Simulation summary

1. non-crystalline InGaZnO<sub>4</sub>, Zn atom (bonded to 4 O; 3.39 Å from the defect) at interstitial H (charge -1; as a hydroxyl; nearest metals Ga at 2.7 Å, In at 2.8 Å, In at 2.8 Å, Zn at 2.9 Å and In at 2.9 Å): LAK on r²SCAN geometries (remark: such values missed their lab check; a learned potential made the glass; it may ionize in a larger cell; metals trap two of the electrons, and in HSE06 such forms are almost never as stable as charge +1) ⁶⁷Zn quadrupole coupling constant (C_Q) 17.3 MHz